Simulation summary

We ran r²SCAN on the (112̄0) facet of ZnCuS₂ (space group P3m1) and found that its work function is 6.0 eV.
We ran r²SCAN on the (331) facet of fcc Pa and found that its work function is 3.3 eV.
We ran r²SCAN on the (121̄) facet of ThAcB₂C₂ (space group P1̄) and found that its work function is 2.4 eV.
When the (0001) facet of Sn₄Au₃Cs (space group P3̄m1) is calculated with GGA-PBE, the work function is 1.6 eV.
When the (101̄0) facet of rocksaline WMgN₂ is calculated with r²SCAN, the work function is 3.7 eV.
We ran GGA-PBE on the (110) facet of Ni₃P (space group Pm3̄m) (without spin polarization) and found that its work function is 4.9 eV.
We ran GGA-PBE on the (001) surface of NaCu2Se2 (space group I4/mmm) and found that its work function is 3.2 eV.
When the (113) facet of GaMg₂ (space group I4/mmm) is calculated with r²SCAN, the work function is 3.8 eV.
We ran r²SCAN+rVV10 on the (112) surface of Pa3Bi (space group I4/mmm) and found that its work function is 3.6 eV.
We ran r²SCAN+rVV10 on the (110) facet of RhReZr₂ (space group Fm3̄m) and found that its work function is 4.3 eV.
We ran r²SCAN+rVV10 on the (210) facet of B2 RuSi and found that its work function is 4.8 eV.
When the (211) surface of CaIn (space group Pm-3m) is calculated with r²SCAN, the work function is 3.3 eV.